Task: estimate the r2SCAN+rVV10+SOC result for Ni8In2P (P4/mmm).
Answer: electronic DOS in a window of about ±0.4 eV centered on the Fermi energy 0.769 states/eV per atom

Task: estimate the r2SCAN meta-GGA result for a neutral Pd antisite on the Sn site (Pd_Sn) in FePd9Sn2 (P4/mmm) (24-atom cell).
Answer: electronic DOS in a window of about ±0.4 eV centered on the Fermi energy 0.688 states/eV per atom, spin polarisation of the electronic states near the Fermi level -15.05 %, net spin magnetic moment per cell 9.275 μ_B and largest atomic spin magnetic moment 3.632 μ_B

Q: What does WC give for BaCaFe2O6 (P4/mmm)?
A: The electronic DOS in a window of about ±0.4 eV centered on the Fermi energy is 0.244 states/eV per atom, the spin polarisation of the electronic states near the Fermi level is -30.80 % and the largest atomic spin magnetic moment is 2.843 μ_B.

Q: What does DFT-LDA give for a Pt atom occupying a Ru lattice site (Pt_Ru) in MgRu2B2 (P4/mbm) (1 in 12)?
A: The electronic DOS in a window of about ±0.4 eV centered on the Fermi energy is 0.376 states/eV per atom.

Q: What does HSE06+D3(BJ) give for P substituting for S (site 3 of 7) in TaMo3S7Se (P3m1) (1 in 28)?
A: The electronic DOS in a window of about ±0.4 eV centered on the Fermi energy is 0.143 states/eV per atom.

Task: estimate the r2SCAN meta-GGA result for diplatinum silicide (P31m).
Answer: electronic DOS in a window of about ±0.4 eV centered on the Fermi energy 0.172 states/eV per atom

Task: estimate the HSE06 hybrid DFT result for ZrGaAl2 (I4/mmm).
Answer: electronic DOS in a window of about ±0.4 eV centered on the Fermi energy 0.258 states/eV per atom

Q: What does BEEF-vdW give for an As atom occupying a Sn lattice site (As_Sn) (site 2 of 2) in Sn3Te4 (R-3m) (1 in 12)?
A: The electronic DOS in a window of about ±0.4 eV centered on the Fermi energy is 0.493 states/eV per atom.

Task: estimate the HSE06 hybrid DFT result for Mn2Co2Ni2Au2N (Fmmm).
Answer: electronic DOS in a window of about ±0.4 eV centered on the Fermi energy 0.232 states/eV per atom, spin polarisation of the electronic states near the Fermi level -10.20 % and largest atomic spin magnetic moment 3.608 μ_B

Q: What does DFT-LDA give for a Sb atom occupying a Pt lattice site (Sb_Pt) (next to 3 S and 3 Se) in ordered PtS0.5Se1.5 (P3m1) (1 in 8)?
A: The electronic DOS in a window of about ±0.4 eV centered on the Fermi energy is 0.286 states/eV per atom.

Task: estimate the rev-vdW-DF2 result for a P atom occupying a C lattice site (P_C) (site 4 of 4) in Ta5V2C7 (R-3m) (4.76% P).
Answer: electronic DOS in a window of about ±0.4 eV centered on the Fermi energy 0.391 states/eV per atom

Task: estimate the vdW-DF2 result for AgSnCrSe3 (Cmcm).
Answer: electronic DOS in a window of about ±0.4 eV centered on the Fermi energy 0.261 states/eV per atom, spin polarisation of the electronic states near the Fermi level 73.64 % and largest atomic spin magnetic moment 2.894 μ_B

Task: estimate the HSE12+SOC result for a neutral Sc antisite on the Mo site (Sc_Mo) in ScMoB2 (Amm2) (28-atom cell).
Answer: electronic DOS in a window of about ±0.4 eV centered on the Fermi energy 0.217 states/eV per atom

Q: What does TM give for ZrIBr2 (Ama2) (remark: doubtful: the cell's symmetry or starting geometry may have kept it from a lower structure)?
A: The electronic DOS in a window of about ±0.4 eV centered on the Fermi energy is 0.646 states/eV per atom.

Task: estimate the r2SCAN+SOC result for a neutral Ir-on-V antisite in VIr2Co (P4/mmm) (32-atom cell).
Answer: electronic DOS in a window of about ±0.4 eV centered on the Fermi energy 0.758 states/eV per atom

Task: estimate the DFT-LDA result for Ag7Cu2 (R-3) (remark: doubtful).
Answer: electronic DOS in a window of about ±0.4 eV centered on the Fermi energy 0.244 states/eV per atom

Task: estimate the r2SCAN+rVV10 result for VZn7 (Fm-3m).
Answer: electronic DOS in a window of about ±0.4 eV centered on the Fermi energy 0.356 states/eV per atom

Task: estimate the DFT (PBEsol) result for a La atom occupying a Sr lattice site (La_Sr) in ordered Sr0.125Ca0.875 (Fm-3m) (1 in 4).
Answer: electronic DOS in a window of about ±0.4 eV centered on the Fermi energy 1.288 states/eV per atom

Q: What does HSE06 hybrid DFT give for a neutral Ru antisite on the W site (Ru_W) in RuWO5 (Pmma) (28-atom cell)?
A: The electronic DOS in a window of about ±0.4 eV centered on the Fermi energy is 0.178 states/eV per atom.

Q: What does r2SCAN meta-GGA give for a neutral Ti vacancy (V_Ti) (next to 2 Au, 4 Nb and 2 Ti) in Ti5Nb2Au (I4/mmm) (32-atom cell)?
A: The electronic DOS in a window of about ±0.4 eV centered on the Fermi energy is 1.286 states/eV per atom.

Q: What does mBEEF give for Cu2SnTe3 (Cm)?
A: The electronic DOS in a window of about ±0.4 eV centered on the Fermi energy is 0.180 states/eV per atom.

Q: What does DFT (PBEsol) give for a Ni atom occupying a Rh lattice site (Ni_Rh) in RhCo4Al5 (P4/mmm) (1 in 4)?
A: The electronic DOS in a window of about ±0.4 eV centered on the Fermi energy is 0.497 states/eV per atom, the spin polarisation of the electronic states near the Fermi level is 2.91 %, the net spin magnetic moment per cell is 0.667 μ_B and the largest atomic spin magnetic moment is 0.159 μ_B.

Q: What does DFT (PBEsol) give for an As atom occupying a N lattice site (As_N) (site 2 of 5) in ordered Hf0.6Zr0.2Ti0.2N (R3m) (1 in 20)?
A: The electronic DOS in a window of about ±0.4 eV centered on the Fermi energy is 0.329 states/eV per atom.

Task: estimate the HSE06 hybrid DFT result for a neutral Nb antisite on the Ni site (Nb_Ni) in Nb2Ni3Si Laves phase (36-atom cell).
Answer: electronic DOS in a window of about ±0.4 eV centered on the Fermi energy 0.814 states/eV per atom

Q: What does DFT (PBEsol) give for a neutral Mo vacancy (V_Mo) in ordered W0.75Mo0.25C (P-6m2) (32-atom cell)?
A: The electronic DOS in a window of about ±0.4 eV centered on the Fermi energy is 0.231 states/eV per atom.

Task: estimate the DFT-LDA result for a Si atom occupying an Al lattice site (Si_Al) in Sc4AlN3 (P6_3/mmc) (16.7% Si).
Answer: electronic DOS in a window of about ±0.4 eV centered on the Fermi energy 0.268 states/eV per atom

Q: What does vdW-DF3-opt1 give for an In atom occupying a Pb lattice site (In_Pb) (site 2 of 2) in LiIrPb2O6 (R3) (1 in 8)?
A: The electronic DOS in a window of about ±0.4 eV centered on the Fermi energy is 0.388 states/eV per atom.

Q: What does AM05 give for a Ni atom occupying a Rh lattice site (Ni_Rh) in TaMn4Rh (F-43m) (1 in 4) (remark: doubtful: the average over energy may be far from the value at the Fermi level itself, and can even change the other way)?
A: The electronic DOS in a window of about ±0.4 eV centered on the Fermi energy is 1.339 states/eV per atom.

Task: estimate the DFT (PBEsol) result for a neutral O vacancy (V_O) (next to 1 Nb and 1 Sc) in Ba3ScNb2O9 (P-3m1) (30-atom cell).
Answer: electronic DOS in a window of about ±0.4 eV centered on the Fermi energy 0.296 states/eV per atom

Task: estimate the HSEsol result for a neutral Sn vacancy (next to 6 S) in a sheet of TaSn3S6Se2 (36-atom cell).
Answer: electronic DOS in a window of about ±0.4 eV centered on the Fermi energy 0.206 states/eV per atom

Task: estimate the revTPSS result for an Al atom occupying a Ga lattice site (Al_Ga) in CoGaSn (F-43m) (1 in 8).
Answer: electronic DOS in a window of about ±0.4 eV centered on the Fermi energy 0.692 states/eV per atom

Q: What does DFT (PBEsol) give for Zn substituting for Al (site 1 of 4) in Co5Cu2Al7 (P4/mmm) (7.14% Zn)?
A: The electronic DOS in a window of about ±0.4 eV centered on the Fermi energy is 0.417 states/eV per atom.